formula, symmetry, case, functional, largest principal self-force constant with all other atoms frozen [eV/Å²], middle eigenvalue of the on-site force-constant matrix with all other atoms held fixed [eV/Å²], lowest eigenvalue of the single-atom Hessian (all other atoms frozen) [eV/Å²]
hexagonal La2O3, -, "complex formed by La-site Zr and O-site N (Zr_La–N_O), charge -2, at a 6-fold site of O, Cs symmetry, atom: the defect's N, with 1 Zr, 5 La and 4 O as neighbours", r2SCAN meta-GGA, 12.5, 6.21, 5.24
monoclinic HfO2, -, "complex formed by Hf-site La and O-site C (La_Hf–C_O), charge 0, at a 4-fold site of O, C1 symmetry, atom: the defect's C, with 1 O, 3 Hf and 1 La as neighbours", r2SCAN meta-GGA, 28.6, 27.3, 8.83
zinc blende Si0.5Ge0.5, -, "complex formed by Si-site P and Ge-site P (P_Si–P_Ge), an ordered alloy, charge +1, C3v symmetry, atom: the defect's P nearest to Ge, with 3 Ge and 1 P as neighbours", r2SCAN meta-GGA, 11.5, 11.5, 5.06
wurtzite GaN, P6_3mc, "complex formed by Ga-site Fe and Ga-site B (Fe_Ga–B_Ga), charge 0, C1 symmetry, atom: the defect's B, with 4 N as neighbours", r2SCAN meta-GGA, 15.9, 15.6, 14.9